Computed values

Pd2SnGe [P21/c] / DFT (r2SCAN) / E_form: -0.46 eV/atom
rhombohedral Ag2Te3 [R-3m, no. 166] / r2SCAN+rVV10 / E_form: 0.01 eV/atom
rhombohedral Hf3Pd2Zn7 [R-3m, no. 166] / DFT (r2SCAN) / E_form: -0.35 eV/atom
rhombohedral AgIn12Sn6 [R-3, no. 148] / DFT (r2SCAN) / E_form: 0.09 eV/atom
orthorhombic BaPbGa4O8 [Imm2, no. 44] / DFT (r2SCAN) / E_form: -2.14 eV/atom
MgTaPd4 [C2/m] / DFT (r2SCAN) / E_form: -0.47 eV/atom
orthorhombic Ti4Fe2Si5 [Ibam, no. 72] / DFT (r2SCAN) / E_form: -0.63 eV/atom
monoclinic HfZr2Ni2Pd2As4 [Pm, no. 6] / DFT (r2SCAN) / E_form: -0.88 eV/atom
tetragonal AgGa2Al9 [P4/mmm, no. 123] / DFT (r2SCAN) / E_form: 0.13 eV/atom
tetragonal La5AgAu4 [P4/mmm, no. 123] / DFT (r2SCAN) / E_form: -0.72 eV/atom
rhombohedral Cs2RbK2CuSb2 [R-3m, no. 166] / r2SCAN+rVV10 / E_form: -0.51 eV/atom
orthorhombic CaTaNb2O8 [Cmmm, no. 65] / DFT (r2SCAN) / E_form: -3.02 eV/atom
CsLaCoO4 [P21/m] / r2SCAN+U / E_form: -2.12 eV/atom
monoclinic Cs2Pb2Se3 [C2/c, no. 15] / r2SCAN+rVV10 / E_form: -0.98 eV/atom
monoclinic Cu5Zn2Al2 [C2/m, no. 12] / DFT (r2SCAN) / E_form: -0.16 eV/atom
rhombohedral Na3CrNp3S8 [R-3m, no. 166] / DFT (r2SCAN) / E_form: -1.72 eV/atom
cubic Ag4SnBi [F-43m, no. 216] / DFT (r2SCAN) / E_form: 0.11 eV/atom
triclinic Pb2HgO2(SO4) [P-1, no. 2] / r2SCAN+rVV10 / E_form: -1.35 eV/atom
orthorhombic Rh2Cd5 [Pbam, no. 55] / DFT (r2SCAN) / E_form: -0.20 eV/atom
monoclinic Fe4(PO4)3(OH)3 [C2/c, no. 15] / r2SCAN+U / E_form: -1.98 eV/atom
monoclinic TaV2Se6 [C2/m, no. 12] / r2SCAN+rVV10 / E_form: -0.89 eV/atom
Mo3Cr3Ge2 [Pmm2] / DFT (r2SCAN) / E_form: -0.02 eV/atom
tetragonal ZrZn2Si [P4/mmm, no. 123] / DFT (r2SCAN) / E_form: -0.41 eV/atom
cubic Ag7Zn [Fm-3m, no. 225] / DFT (r2SCAN) / E_form: 0.00 eV/atom